First-principles data

According to ωB97M-V//ωB97X-D3(BJ), electron-impact ion-pair formation from gas-phase Si(SiH3) giving Si⁺ + SiH3⁻ (remark: not checked against measurements) has a thermodynamic threshold energy at 0 K of 8.98 eV.
According to PBE0-D3(BJ)//ωB97X-D3(BJ), the gas-phase dissociative ionization e⁻ + Zr(OMe)3 → Zr(OMe)2 + OCH3⁺ (rearranged) + 2 e⁻ (remark: not checked against measurements; a ground state's spin is unsure) has a thermodynamic threshold energy at 0 K of 12.39 eV.
According to PBE0-D3(BJ)//ωB97X-D3(BJ), the gas-phase electron-impact dissociative ionization e + SnH3(SiH3) → SnH2(SiH3)⁺ + H + 2e (remark: not checked against measurements) has a thermodynamic threshold energy at 0 K of 10.22 eV.
At the B2GP-PLYP-D3(BJ)//ωB97X-D3(BJ) level, the gas-phase dissociative ionization e⁻ + Ni(CO)3(py) → Ni(CO)2(py)⁺ + CO + 2 e⁻ (py: pyridine) (remark: not checked against measurements; the double hybrid and the other functionals disagree) shows a thermodynamic threshold energy at 0 K of 9.54 eV.